Simulation summary

tetragonal NiCu₄ (space group I4/m, No. 87), -2.4% biaxial strain in the (001) plane by AM05 -> volume 10.9 Å³/atom
half-Heusler TiPtGe (space group F-43m), +1.5% uniaxial strain along [110] by r²SCAN -> static dielectric constant 22.7
tetragonal Cr₃MnAl₂ (space group P4mm, No. 99), on the lattice of Cr3MnGa2 by r2SCAN+SOC -> density of states within about 0.2 eV of the Fermi level 0.655 states/eV per atom
cubic Ge₃P₄ (space group Fd-3m, No. 227) by MACE-MPA-0 (machine-learned potential) -> volume 20.0 Å³/atom
monoclinic KAuO₂ (potassium aurate(III)) (space group C2/m, No. 12) by r2SCAN+rVV10 -> electron effective mass 0.89 m_e
orthorhombic Mn₂RhB₂ (space group Cmmm, No. 65), +3% shear strain between [010] and [001] by PBEsol+DMFT -> theoretical band gap 0.00 eV
hexagonal WNb₂C₂Si (space group P6₃/mmc, No. 194) by r²SCAN -> volume 12.7 Å³/atom
orthorhombic Y₂Fe₄Si₃Ge (space group Amm2, No. 38), -1.2% biaxial strain in the (001) plane by r²SCAN -> density of states within about 0.2 eV of the Fermi level 0.892 states/eV per atom, energy relative to the unstrained cell 3.937 meV/atom, mean in-plane stress, positive in tension -3.333 GPa
FeSi-type ruthenium monosilicide (space group P2₁3, No. 198), -3% uniaxial strain along [001] by HSE -> density 8.428 g/cm³, mean distance to the nearest neighbour 2.359 Å, shortest distance from Ru to its first shell of neighbours 2.359 Å, longest distance from Ru to its first shell of neighbours 2.874 Å, mean transverse strain 1.062 % [observed: unstrained RuSi (cubic, T^4, P213): density = 8.3 g/cm³]
AgAuAlAsS4 (space group P1) by r²SCAN -> volume 22.3 Å³/atom
tetragonal AgMn₂InTe₄ (space group I-42m, No. 121), -1.5% biaxial strain in the (001) plane by MS0 -> magnetic moment 0.00 μB/atom
rhombohedral InGa₂AlO₆ (space group R-3, No. 148), +0.75% biaxial strain in the (0001) plane by HLE16 -> mean electronic relative permittivity 3.409, long-wavelength refractive index (mean over directions) 1.846, birefringence (extraordinary less ordinary index) -0.153
orthorhombic Ba₄BiAsO₈ (space group Cmmm, No. 65) by MACE-MPA-0 (machine-learned potential) -> lowest optical phonon at the zone centre (negative if imaginary) -51.46 cm⁻¹
cubic IrAu₃ (space group Pm-3m, No. 221), on the lattice of IrPd3 by MS2 -> mean Fermi velocity 4.499 10⁵ m/s
tetragonal LaAgIn₅ (space group P4/mmm, No. 123) by GGA-PBEsol -> elastic constant C33 90.35 GPa, elastic constant C44 20.27 GPa, Poisson's ratio (Hill average) 0.327, longitudinal speed of sound in a polycrystal 3.421 km/s, transverse speed of sound in a polycrystal 1.736 km/s, elastic Debye temperature 198.2 K
PdCuAl2 (space group P4/mmm), on the lattice of PdCuZn2 by HSE -> lowest optical phonon at the zone centre (negative if imaginary) 85.88 cm⁻¹
rhombohedral AuInSn (space group R-3m, No. 166) by MACE-MPA-0 (machine-learned potential) -> bulk modulus 60 GPa
orthorhombic Rh₂In₃Sn (space group Fmm2, No. 42) by GGA-PBEsol -> formation energy -0.38 eV/atom
trigonal TaTiSiC₃ (space group P3m1, No. 156) by RPA@PBEsol (remark: doubtful: it includes the strain energy of another functional's geometry) -> formation energy -0.06 eV/atom
MgBeC4 (space group Cmmm) by rVV10 (remark: doubtful: the cell and its end members may not have kept one structure) -> energy of mixing from MgC2 and BeC2 in the P42/mnm structure -1.815 meV/atom
Ti2NiAu (space group P4mm), -1.2% biaxial strain in the (100) plane by LDA -> volume 14.1 Å³/atom
orthorhombic TaTiSi₄ (space group Amm2, No. 38), on the lattice of ZrTiSi4 by TM -> density of states within about 0.2 eV of the Fermi level 0.478 states/eV per atom
monoclinic Au₂Ga₂SSe₃ (space group C2, No. 5) by optPBE-vdW (remark: doubtful: this method may have relaxed the cell to another structure than the given one) -> theoretical band gap 1.22 eV
cubic SiC₂N₄ (space group Pn-3m, No. 224) by r2SCAN+SOC -> formation energy -0.24 eV/atom
CaGeS2 (space group Pm) by GGA-PBEsol -> lowest optical phonon at the zone centre (negative if imaginary) 79.69 cm⁻¹
monoclinic Br₂ICl (space group C2/m, No. 12), +3% biaxial strain in the (001) plane, other dimensions held by TPSSh -> theoretical smallest direct gap 2.119 eV
orthorhombic Na₂HgBrCl₃ (space group Amm2, No. 38) by LDA -> electron effective mass 0.36 m_e
orthorhombic SrCa₃S₄ (space group Cmmm, No. 65) by PBEsol+D3 -> volume 23.1 Å³/atom
tetragonal BaSr₃Cl₄F₄ (space group I4mm, No. 107) by SevenNet-0 (machine-learned potential) -> formation energy -3.17 eV/atom
monoclinic La₃Y₃Bi₃Te₂Se (space group Cm, No. 8) by PET-MAD-S 1.6 (machine-learned potential) -> transverse speed of sound in a polycrystal 1.929 km/s, elastic Debye temperature 201.7 K
trigonal GaAlAsSb (space group P3m1, No. 156), at 2 GPa by r²SCAN -> theoretical smallest direct gap 0.781 eV
cubic Mg₄SnGeO₈ (space group F-43m, No. 216) by rigid-ion Morse (force field) (remark: without LO-TO splitting) -> highest zone-center phonon 868 cm-1